Calculated properties

When an O atom (bonded to 1 In and 2 Ga; 3.28 Å from the defect) at an O vacancy (charge +2; the missing O was bonded to 2 In and 2 Zn; nearest metals In at 2.0 Å, Zn at 2.5 Å, In at 2.6 Å, Zn at 3.1 Å and Zn at 3.3 Å) in amorphous InGaZnO4 of low density (5.53 g/cm³) is calculated with HSE06 on r2SCAN geometries (remark: such values missed their lab check; a learned potential made the glass; includes a lasting rearrangement of the glass), the ¹⁷O quadrupolar coupling constant C_Q is 6.05 MHz.
When an O atom (bonded to 2 In and 1 Zn; 3.67 Å from the defect) at interstitial H (charge -1; as H on metal; nearest metals In at 1.9 Å, In at 2.0 Å, Ga at 2.8 Å, In at 3.0 Å and In at 3.1 Å) in amorphous multicomponent oxide with In, Ga and Zn cations in a mole ratio of 4:1:1 is calculated with LAK on r2SCAN geometries (remark: such values missed their lab check; a learned potential made the glass; usually not the lowest form at this charge), the ¹⁷O quadrupolar coupling constant C_Q is 5.02 MHz.
We ran LAK on r2SCAN geometries on an O atom (bonded to 3 In; 3.25 Å from the defect) at an O vacancy (charge +2; the missing O was bonded to 3 In; nearest metals In at 2.1 Å, In at 2.1 Å, In at 2.3 Å, In at 3.5 Å and In at 3.6 Å) in In$_2$O$_3$ with an amorphous structure (remark: such values missed their lab check; a learned potential made the glass; includes a lasting rearrangement of the glass) and found that its ¹⁷O quadrupolar coupling constant C_Q is 5.10 MHz.
We ran HSE06 on r2SCAN geometries on an O atom (bonded to 1 In and 2 Ga; 3.07 Å from the defect) at interstitial H (charge +1; as a hydroxyl; nearest metals Ga at 2.4 Å, In at 2.7 Å, In at 2.7 Å, Ga at 3.0 Å and Zn at 3.3 Å) in amorphous multicomponent oxide with In, Ga and Zn cations in a mole ratio of 1:3:2 (remark: such values missed their lab check; a learned potential made the glass) and found that its ¹⁷O quadrupolar coupling constant C_Q is 5.89 MHz.
When an O atom (of a hydroxyl; neighbours Ga at 1.83 Å (which has 4 O), Zn at 2.03 Å (4 O); H at 0.997 Å; 1.0 Å from the defect) at interstitial H (charge -1; as a hydroxyl; nearest metals Zn at 2.3 Å, Ga at 2.3 Å, Ga at 2.5 Å, Ga at 3.2 Å and Zn at 3.3 Å) in amorphous gallium-zinc oxide (1:1 Ga:Zn) is calculated with DFT (r2SCAN) (remark: such values missed their lab check; a learned potential made the glass; it may ionize in a larger cell; metals trap two of the electrons, and in HSE06 such forms are almost never as stable as charge +1; includes a lasting rearrangement of the glass), the ¹⁷O quadrupolar coupling constant C_Q is 6.80 MHz and the quadrupolar asymmetry is 0.39.
We ran HSE06 on r2SCAN geometries on an O atom (bonded to 3 In and 1 Zn; 3.01 Å from the defect) at interstitial H (charge -1; as H on metal; nearest metals In at 1.8 Å, In at 2.1 Å, In at 2.7 Å, Zn at 3.1 Å and Zn at 3.4 Å) in amorphous indium-zinc oxide (2:1 In:Zn) (remark: such values missed their lab check; a learned potential made the glass; usually not the lowest form at this charge) and found that its ¹⁷O quadrupolar coupling constant C_Q is -2.62 MHz.
When an O atom (bonded to 1 In, 1 Ga and 2 Zn at 1.87 to 2.38 Å) in amorphous multicomponent oxide with In, Ga and Zn cations in a mole ratio of 3:1:2 (melt-quench model no. 7, without defects) is calculated with HSE06 on r2SCAN geometries (remark: such values missed their lab check; a learned potential made the glass), the ¹⁷O quadrupolar coupling constant C_Q is 2.21 MHz.
We ran HSE06 on r2SCAN geometries on an O atom (bonded to 1 In and 3 Zn; 3.67 Å from the defect) at an O vacancy (charge +2; the missing O was bonded to 4 In; nearest metals In at 2.2 Å, In at 2.5 Å, In at 2.6 Å, In at 2.6 Å and Zn at 2.9 Å) in amorphous indium-zinc oxide (1:3 In:Zn) (remark: such values missed their lab check; a learned potential made the glass) and found that its ¹⁷O quadrupolar coupling constant C_Q is -2.61 MHz.
When an O atom (bonded to 1 In, 1 Ga and 2 Zn; 2.61 Å from the defect) at an O vacancy holding one H (charge +1; as H on metal; the missing O was bonded to 2 In and 2 Ga; nearest metals Ga at 1.8 Å, Ga at 2.1 Å, In at 2.5 Å, In at 2.5 Å and Zn at 3.2 Å) in amorphous multicomponent oxide with In, Ga and Zn cations in a mole ratio of 4:2:3 is calculated with HSE06 on r2SCAN geometries (remark: such values missed their lab check; a learned potential made the glass), the ¹⁷O quadrupolar coupling constant C_Q is 4.19 MHz.
When an O atom (bonded to 2 In and 1 Ga at 1.86 to 2.10 Å) in amorphous In-Ga-Zn oxide (In:Ga:Zn = 2:2:1) (defect-free, quenched sample 6) is calculated with HSE06 on r2SCAN geometries (remark: such values missed their lab check; a learned potential made the glass), the ¹⁷O quadrupolar coupling constant C_Q is 5.14 MHz.
We ran DFT (r2SCAN) on an O atom (neighbours Zn at 2.02 Å (which has 5 O), In at 2.12 Å (5 O), In at 2.19 Å (6 O), In at 2.23 Å (6 O); 2.54 Å from the defect) at an O vacancy (charge 0; the missing O was bonded to 4 In; nearest metals In at 1.7 Å, In at 2.3 Å, In at 2.6 Å, In at 2.7 Å and Ga at 3.4 Å) in amorphous In-Ga-Zn oxide (In:Ga:Zn = 10:1:1) (remark: such values missed their lab check; a learned potential made the glass; it may ionize in a larger cell) and found that its ¹⁷O quadrupolar coupling constant C_Q is -1.38 MHz and its quadrupolar asymmetry is 0.59.
We ran DFT (r2SCAN) on an O atom (bonded to 1 In and 3 Zn; 2.55 Å from the defect) at interstitial H (charge -1; as H on metal; nearest metals Zn at 1.6 Å, Zn at 1.7 Å, Zn at 2.7 Å, Zn at 2.7 Å and Zn at 2.8 Å) in amorphous In-Zn oxide (In:Zn = 1:5) (remark: such values missed their lab check; a learned potential made the glass; usually not the lowest form at this charge) and found that its ¹⁷O quadrupolar coupling constant C_Q is -2.47 MHz and its quadrupolar asymmetry is 0.77.
We ran HSE06 on r2SCAN geometries on an O atom (bonded to 1 In, 1 Ga and 2 Zn; 2.67 Å from the defect) at an O vacancy holding one H (charge +1; as H on metal; the missing O was bonded to 1 In, 1 Ga and 1 Zn; nearest metals Zn at 1.8 Å, Ga at 2.0 Å, In at 2.7 Å, Zn at 3.3 Å and Zn at 3.4 Å) in amorphous In-Ga-Zn oxide (In:Ga:Zn = 5:1:6) (remark: such values missed their lab check; a learned potential made the glass) and found that its ¹⁷O quadrupolar coupling constant C_Q is 3.67 MHz.
We ran HSE06 on r2SCAN geometries on an O atom (bonded to 2 In and 2 Ga; 3.49 Å from the defect) at an O vacancy (charge +2; the missing O was bonded to 3 In and 1 Ga; nearest metals Ga at 2.1 Å, In at 2.4 Å, In at 2.6 Å, Ga at 3.2 Å and In at 3.3 Å) in amorphous In-Ga oxide (In:Ga = 2:1) (remark: such values missed their lab check; a learned potential made the glass) and found that its ¹⁷O quadrupolar coupling constant C_Q is 3.55 MHz.
We ran DFT (r2SCAN) on an O atom (bonded to 4 Ga; to 3 Ga without the defect; 2.76 Å from the defect) at an O vacancy (charge +2; the missing O was bonded to 3 Ga; nearest metals Ga at 1.7 Å, Ga at 2.0 Å, Ga at 2.0 Å, Ga at 3.0 Å and Ga at 3.5 Å) in amorphous Ga2O3 (remark: such values missed their lab check; a learned potential made the glass; includes a lasting rearrangement of the glass) and found that its ¹⁷O quadrupolar coupling constant C_Q is -3.53 MHz and its quadrupolar asymmetry is 0.39.
When an O atom (bonded to 1 In and 3 Zn; 3.10 Å from the defect) at interstitial H (charge -1; as a hydroxyl; nearest metals Zn at 2.5 Å, Zn at 2.6 Å, In at 2.6 Å, In at 2.8 Å and Ga at 2.8 Å) in amorphous multicomponent oxide with In, Ga and Zn cations in a mole ratio of 2:1:1 is calculated with DFT (r2SCAN) (remark: such values missed their lab check; a learned potential made the glass; metals trap two of the electrons, and in HSE06 such forms are almost never as stable as charge +1; includes a lasting rearrangement of the glass; the sign means little, as η is near 1), the ¹⁷O quadrupolar coupling constant C_Q is -1.46 MHz and the quadrupolar asymmetry is 0.93.
We ran LAK on r2SCAN geometries on an O atom (bonded to 2 In and 2 Zn; 2.92 Å from the defect) at an O vacancy holding two H (charge +2; as one H on metal and a hydroxyl; the missing O was bonded to 1 In and 3 Zn; nearest metals Zn at 2.0 Å, Zn at 2.0 Å, In at 2.1 Å, Zn at 2.4 Å and Zn at 3.6 Å) in amorphous multicomponent oxide with In, Ga and Zn cations in a mole ratio of 1:1:2 (remark: such values missed their lab check; a learned potential made the glass) and found that its ¹⁷O quadrupolar coupling constant C_Q is -3.04 MHz.
When an O atom (bonded to 3 In and 1 Zn; 3.16 Å from the defect) at interstitial H (charge +1; as a hydroxyl; nearest metals Zn at 2.4 Å, In at 2.5 Å, Zn at 2.6 Å, In at 2.7 Å and Zn at 2.7 Å) in amorphous In-Zn oxide (In:Zn = 1:1) is calculated with DFT (r2SCAN) (remark: such values missed their lab check; a learned potential made the glass; includes a lasting rearrangement of the glass), the ¹⁷O quadrupolar coupling constant C_Q is 1.76 MHz and the quadrupolar asymmetry is 0.13.
When an O atom (bonded to 3 In; 2.66 Å from the defect) at an O vacancy (charge 0; the missing O was bonded to 4 In; nearest metals In at 1.9 Å, In at 2.0 Å, In at 2.6 Å, In at 2.6 Å and In at 3.6 Å) in amorphous multicomponent oxide with In, Ga and Zn cations in a mole ratio of 3:1:1 is calculated with LAK on r2SCAN geometries (remark: such values missed their lab check; a learned potential made the glass), the ¹⁷O quadrupolar coupling constant C_Q is 4.98 MHz.
We ran HSE06 on r2SCAN geometries on an O atom (bonded to 2 Ga and 1 Zn; 2.58 Å from the defect) at interstitial H (charge +1; as a hydroxyl; nearest metals Zn at 2.5 Å, Zn at 2.5 Å, Zn at 2.5 Å, Ga at 3.2 Å and Ga at 3.2 Å) in amorphous multicomponent oxide with In, Ga and Zn cations in a mole ratio of 1:2:1 (remark: such values missed their lab check; a learned potential made the glass) and found that its ¹⁷O quadrupolar coupling constant C_Q is 5.16 MHz.
We ran LAK on r2SCAN geometries on an O atom (bonded to 4 In; 3.99 Å from the defect) at an O vacancy holding one H (charge +1; as H on metal; the missing O was bonded to 4 In; nearest metals In at 2.2 Å, In at 2.3 Å, In at 2.5 Å, In at 2.7 Å and Zn at 2.9 Å) in amorphous indium-zinc oxide (5:1 In:Zn) (remark: such values missed their lab check; a learned potential made the glass) and found that its ¹⁷O quadrupolar coupling constant C_Q is 1.45 MHz.
We ran DFT (r2SCAN) on an O atom (bonded to 1 In, 1 Ga and 2 Zn at 1.80 to 2.22 Å) in amorphous multicomponent oxide with In, Ga and Zn cations in a mole ratio of 5:1:3 (melt-quench model no. 2, without defects) (remark: such values missed their lab check; a learned potential made the glass) and found that its ¹⁷O quadrupolar coupling constant C_Q is -2.49 MHz and its quadrupolar asymmetry is 0.57.
When an O atom (bonded to 3 In and 1 Ga; 3.30 Å from the defect) at an O vacancy holding one H (charge +1; as H on metal; the missing O was bonded to 1 In and 2 Ga; nearest metals Ga at 1.8 Å, Ga at 2.2 Å, In at 2.5 Å, Ga at 2.8 Å and In at 3.6 Å) in amorphous indium-gallium oxide (1:1 In:Ga) is calculated with HSE06 on r2SCAN geometries (remark: such values missed their lab check; a learned potential made the glass), the ¹⁷O quadrupolar coupling constant C_Q is 3.35 MHz.
When an O atom (bonded to 1 In and 3 Zn at 1.99 to 2.22 Å) in amorphous multicomponent oxide with In, Ga and Zn cations in a mole ratio of 1:3:6 (melt-quench model no. 2, without defects) is calculated with DFT (r2SCAN) (remark: such values missed their lab check; a learned potential made the glass), the ¹⁷O quadrupolar coupling constant C_Q is 3.30 MHz and the quadrupolar asymmetry is 0.65.
We ran LAK on r2SCAN geometries on an O atom (bonded to 2 In and 1 Ga; 3.68 Å from the defect) at an O vacancy (charge 0; the missing O was bonded to 1 In and 2 Ga; nearest metals Ga at 1.4 Å, Ga at 2.0 Å, In at 2.1 Å, Ga at 3.4 Å and Ga at 3.4 Å) in amorphous indium-gallium oxide (1:2 In:Ga) (remark: such values missed their lab check; a learned potential made the glass) and found that its ¹⁷O quadrupolar coupling constant C_Q is 6.02 MHz.
When an O atom (bonded to 1 In and 3 Zn; 2.93 Å from the defect) at an O vacancy (charge +2; the missing O was bonded to 1 In and 3 Zn; nearest metals In at 2.3 Å, Zn at 2.4 Å, Zn at 2.5 Å, Zn at 2.7 Å and Zn at 3.3 Å) in amorphous indium-zinc oxide (1:2 In:Zn) is calculated with DFT (r2SCAN) (remark: such values missed their lab check; a learned potential made the glass), the ¹⁷O quadrupolar coupling constant C_Q is -2.03 MHz and the quadrupolar asymmetry is 0.73.
We ran LAK on r2SCAN geometries on an O atom (bonded to 2 In and 1 Ga at 1.83 to 2.17 Å) in amorphous indium-gallium oxide (3:1 In:Ga) (melt-quench model no. 1, without defects) (remark: such values missed their lab check; a learned potential made the glass) and found that its ¹⁷O quadrupolar coupling constant C_Q is 4.72 MHz.
When an O atom (bonded to 1 Ga and 2 Zn at 1.80 to 1.96 Å) in amorphous multicomponent oxide with In, Ga and Zn cations in a mole ratio of 1:1:4 (melt-quench model no. 3, without defects) is calculated with DFT (r2SCAN) (remark: such values missed their lab check; a learned potential made the glass), the ¹⁷O quadrupolar coupling constant C_Q is 5.10 MHz and the quadrupolar asymmetry is 0.23.